Computed values

Within r²SCAN on r²SCAN+rVV10 geometries, a C atom (in C6H18N3O3Sn; bonded to 2 H, N and O) of the adsorbed product of the step O-Sn(NMe2)3* + O3 → O-Sn(NMe2)2(NMeCH2-OOOH)* (earlier: Sn(NMe2)4 binds at O-H and loses NMe2 as HNMe2) on α-cristobalite SiO2(101) with 4.9 single silanols per nm² (coverage 0.61 per nm²) (remark: the product may have lower forms) is found to have a ground-state Bader charge of C of 0.86 e, a Bader charge of C with the core hole (hole charge included) of -0.25 e and a Bader electrons gained by the adsorbate upon core-hole creation (overestimates the charge transfer) of 0.09.

A C atom (in CH3; bonded to 3 H, and to 3 Mo of the surface) of reacted SiMe2(NMe2)2 (split into C5H15N2Si (on Mo) and CH3 (on Mo)) on bare Mo(110) surface (surface coverage 0.89 nm⁻²) was studied in r²SCAN on r²SCAN+rVV10 geometries (remark: other products may be lower), where its ground-state Bader charge of C equals -0.58 e, its Bader charge of C with the core hole (hole charge included) equals -1.26 e and its Bader electrons gained by the adsorbate upon core-hole creation (overestimates the charge transfer) equals 0.69.

Within r²SCAN on r²SCAN+rVV10 geometries, a C atom (in C2H5O; bonded to 2 H, O and C) of reacted EtOH (split into C2H5O (on Zn) and H (on O)) on (0001) face of wurtzite-structure ZnO after hydroxylation, carrying 5.6 OH bridges per nm² (surface coverage 0.92 nm⁻²) (remark: the slab has an unscreened polarization field; other products may be lower) is found to have a ground-state Bader charge of C of 0.65 e, a Bader charge of C with the core hole (hole charge included) of -0.54 e and a Bader electrons gained by the adsorbate upon core-hole creation (overestimates the charge transfer) of 0.17.

Within DFT (r2SCAN), the C_O–F_O center in HfZrO4 (Pc, no. 7) (polar orthorhombic phase, Hf and Zr in alternate (001) planes, charge +1, on the O site with 2 Zr at 2.04 to 2.16 Å and 1 Hf at 2.13 Å and the O site with 2 Hf at 2.04 to 2.13 Å and 1 Zr at 2.17 Å, atom: C with 1 O at 1.60 Å, 2 Zr at 2.15 to 2.17 Å and 2 Hf at 2.28 to 2.77 Å, part of the defect) is found to have a ground-state Bader charge of C of -1.02 e.

Within r²SCAN on r²SCAN+rVV10 geometries, a C atom (in C6H7; bonded to 3 H and C) of reacted Pt(MeCp)Me3 (split into C2H6Pt (on Ru), C6H7 (on Ru) and CH3 (on Ru)) on bare Ru(0001) (coverage 0.99 per nm²) (remark: other products may be lower) is found to have a ground-state Bader charge of C of 0.01 e, a Bader charge of C with the core hole (hole charge included) of -1.13 e and a Bader electrons gained by the adsorbate upon core-hole creation (overestimates the charge transfer) of 0.72.

A C atom (bonded to 3 H and N; one of 2 alike) of intact adsorbed HNMe2 on clean NiAl(110) (surface coverage 1.08 nm⁻²) was studied in r²SCAN on r²SCAN+rVV10 geometries (remark: the hole is probably overscreened in this small cell), where its Bader charge of C with the core hole (hole charge included) equals -0.81 e and its Bader electrons gained by the adsorbate upon core-hole creation (overestimates the charge transfer) equals 0.34.

Within r²SCAN on r²SCAN+rVV10 geometries, a C atom (bonded to 3 H and Si; one of 3 alike) of intact adsorbed SiMe3Cl on bare alpha-Al2O3 (0001) (surface coverage 0.73 nm⁻²) (remark: at best metastable, as a reacted form is lower) is found to have a ground-state Bader charge of C of -0.85 e, a Bader charge of C with the core hole (hole charge included) of -1.46 e, a Bader electrons gained by the adsorbate upon core-hole creation (overestimates the charge transfer) of 0.06 and a full span of initial-state C 1s XPS shifts within the set of like atoms (highest − lowest) of 0.43 eV.

A C atom (bonded to 3 H and C; one of 8 alike) of gaseous tetrakis(diethylamido)zirconium (Zr(NEt2)4) (free gas-phase molecule) was studied in r²SCAN on r²SCAN+rVV10 geometries, where its ground-state Bader charge of C equals 0.06 e, its Bader charge of C with the core hole (hole charge included) equals -1.06 e and its full span of initial-state C 1s XPS shifts within the set of like atoms (highest − lowest) equals 0.23 eV.

Within r²SCAN on r²SCAN+rVV10 geometries, a C atom (bonded to 3 H and N; one of 10 alike) of intact adsorbed Ta(NMe2)5 on bare amorphous InGaZnO4 (coverage 0.86 per nm²) (remark: one small patch, and a learned potential made the glass; partly dissociated, with a bond stretched by over 18%; at best metastable, as a reacted form is lower; a bond of the surface opens) is found to have a ground-state Bader charge of C of 0.36 e, a Bader charge of C with the core hole (hole charge included) of -0.75 e, a Bader electrons gained by the adsorbate upon core-hole creation (overestimates the charge transfer) of 0.14 and a full span of initial-state C 1s XPS shifts within the set of like atoms (highest − lowest) of 0.54 eV.

Within r²SCAN on r²SCAN+rVV10 geometries, a C atom (bonded to H, 2 C and Zr; one of 5 alike) of intact adsorbed ZrCp(NMe2)3 on clean RuAl(110) (surface coverage 1.00 nm⁻²) is found to have a ground-state Bader charge of C of -0.15 e and a full span of initial-state C 1s XPS shifts within the set of like atoms (highest − lowest) of 0.08 eV.

As on Si's site next to interstitial H in 4H-SiC (P63mc) (4H polytype, charge 0, on the Si site with 4 C at 1.88 to 1.89 Å, atom: C with 4 Si at 1.86 to 1.89 Å, 2.2 Å from the defect) was studied in DFT (r2SCAN), where its ground-state Bader charge of C equals -2.72 e and its change in C Bader charge relative to the perfect crystal equals 0.01 e.

Within DFT (r2SCAN), C hopping between interstitial positions in CoAl (Pm-3m, no. 221) (highest saddle point along the three-dimensional migration path, C adjacent to 4 Co and 2 Al) (remark: run without spin, though r2SCAN would give the crystal moments) is found to have a C Bader charge of -1.85 e and a Bader atomic volume of carbon of 10.8 Å³.

A C atom (bonded to 2 H, C and S) of intact adsorbed BuSH on bare Si(100), with buckled dimers (p(2×2)) (coverage 0.85 per nm²) was studied in r²SCAN on r²SCAN+rVV10 geometries, where its ground-state Bader charge of C equals -0.14 e.

Within r²SCAN on r²SCAN+rVV10 geometries, a C atom (bonded to 3 H and C; one of 2 alike) of gaseous hexane (free gas-phase molecule) is found to have a ground-state Bader charge of C of -0.03 e and a Bader charge of C with the core hole (hole charge included) of -1.10 e.

C hopping between interstitial positions in Ni (Fm-3m, no. 225) (FM state, at the energy maximum along the 3D migration path, C 4-fold coordinated to Ni) was studied in RPBE, where its C Bader charge equals -0.54 e, its Bader atomic volume of carbon equals 7.7 Å³, its C magnetic moment equals 0.03 Bohr magnetons and its total magnetic moment change ΔM with respect to the pristine host equals -3.0 Bohr magnetons.

A C atom (bonded to 2 H, N and C, and to Hf of the surface) of intact adsorbed Hf(NEtMe)4 on bare monoclinic HfO2(-111) (coverage 0.76 per nm²) was studied in r²SCAN on r²SCAN+rVV10 geometries, where its ground-state Bader charge of C equals 0.33 e, its Bader charge of C with the core hole (hole charge included) equals -0.75 e and its Bader electrons gained by the adsorbate upon core-hole creation (overestimates the charge transfer) equals 0.17.

A C atom (bonded to 2 H, C and Zn; one of 2 alike) of intact adsorbed ZnEt2 on bare Al(111) (coverage 0.91 per nm²) was studied in r²SCAN on r²SCAN+rVV10 geometries (remark: at best metastable, as a reacted form is lower), where its ground-state Bader charge of C equals -0.30 e, its Bader charge of C with the core hole (hole charge included) equals -1.14 e and its Bader electrons gained by the adsorbate upon core-hole creation (overestimates the charge transfer) equals 0.61.

Within r²SCAN on r²SCAN+rVV10 geometries, a C atom (bonded to 2 O and C, and to W of the surface) of intact adsorbed EtCOOH on bare W(110) surface (surface coverage 0.88 nm⁻²) is found to have a ground-state Bader charge of C of 0.56 e, a Bader charge of C with the core hole (hole charge included) of -0.17 e and a Bader electrons gained by the adsorbate upon core-hole creation (overestimates the charge transfer) of 0.66.

Within r²SCAN on r²SCAN+rVV10 geometries, a C atom (bonded to 3 H and C; one of 4 alike) of intact adsorbed SiH3(NiPr2) on clean MgO(100) (surface coverage 0.71 nm⁻²) is found to have a ground-state Bader charge of C of 0.06 e, a Bader charge of C with the core hole (hole charge included) of -1.09 e, a Bader electrons gained by the adsorbate upon core-hole creation (overestimates the charge transfer) of 0.10 and a full span of initial-state C 1s XPS shifts within the set of like atoms (highest − lowest) of 0.19 eV.

Within r²SCAN on r²SCAN+rVV10 geometries, a C atom (bonded to H and 3 F) of intact adsorbed CHF3 on bare (001) surface of C54-TiSi2 (surface coverage 0.64 nm⁻²) (remark: the thin slab distorts; the surface is metastable, as it has a lower form) is found to have a ground-state Bader charge of C of 1.79 e, a Bader charge of C with the core hole (hole charge included) of 0.76 e and a Bader electrons gained by the adsorbate upon core-hole creation (overestimates the charge transfer) of 0.65.

A C atom (bonded to 2 F and C, and to Ti of the surface; one of 2 alike) of intact adsorbed hexafluorobutadiene on clean TiN(100) (surface coverage 0.86 nm⁻²) was studied in r²SCAN on r²SCAN+rVV10 geometries (remark: partly dissociated, with a bond stretched by over 18%; at best metastable, as a reacted form is lower), where its ground-state Bader charge of C equals 0.65 e, its Bader charge of C with the core hole (hole charge included) equals -0.04 e and its Bader electrons gained by the adsorbate upon core-hole creation (overestimates the charge transfer) equals 0.90.

a single C atom inserted into amorphous TiSi (in one cell, at the most stable site, with nearby atoms Si 1.88, Ti 2.04, Ti 2.12, Ti 2.14, Ti 2.20, Ti 2.35 Å away) was studied in DFT (r2SCAN) (remark: a learned potential made the glass), where its net Bader charge of the carbon atom equals -2.18 e, its approximate partial volume of C equals 5.2 Å³ and its largest shift in a host atom's position (one titanium atom) equals 0.27 Å.

A C atom (in C3H9Si; bonded to 3 H and Si; C-Si 1.87 Å) of the adsorbed product of the step SiMe3(NMe2) → SiMe3* + NMe2* on clean rutile TiO2(110) surface (surface coverage 0.87 nm⁻²) was studied in r²SCAN on r²SCAN+rVV10 geometries (remark: the product may have lower forms), where its ground-state Bader charge of C equals -0.73 e, its Bader charge of C with the core hole (hole charge included) equals -1.38 e and its Bader electrons gained by the adsorbate upon core-hole creation (overestimates the charge transfer) equals 0.10.

Within r²SCAN on r²SCAN+rVV10 geometries, a C atom (bonded to 3 H and C) of intact adsorbed acetic acid on bare Co(0001) surface (surface coverage 1.19 nm⁻²) (remark: the hole is probably overscreened in this small cell) is found to have a Bader charge of C with the core hole (hole charge included) of -1.13 e and a Bader electrons gained by the adsorbate upon core-hole creation (overestimates the charge transfer) of 0.64.